| compound | space group | case | method | specific surface energy [J/m^2] |
|---|---|---|---|---|
| LaYS3 (lanthanum yttrium sulfide) | P2_1/m, monoclinic | (100) facet, film 15.6 angstroms in thickness | PET-OMAD-S (machine-learned potential) | 0.47 |